am-InGaZnO4 with a surface OH concentration of 6.9 per nm², C atom (in C8H19N2Ta; bonded to 3 H and C; one of 5 alike) of the adsorbed product of the step O-H* + O-Ta(NtBu)(NEt2)2* → (O)2Ta(NtBu)(NEt2)* + HNEt2 (earlier: Ta(NtBu)(NEt2)3 binds at O-H and loses NEt2 as HNEt2), coverage 0.86 per nm²; r2SCAN ΔSCF on r2SCAN+rVV10 geometries (remark: not checked against measurements; one small patch, and a learned potential made the glass; the surface is metastable, as it has a lower form; the product may have lower forms); core-level C 1s binding-energy shift (relative to C bonded to 3 H and C in gaseous Ta(NtBu)(NEt2)3, C-C 1.53 Å) -0.81 eV; initial-state part of the C 1s shift (relative to C bonded to 3 H and C in gaseous Ta(NtBu)(NEt2)3, C-C 1.53 Å) -0.09 eV; final-state (screening) part of the C 1s shift (relative to C bonded to 3 H and C in gaseous Ta(NtBu)(NEt2)3, C-C 1.53 Å) -0.72 eV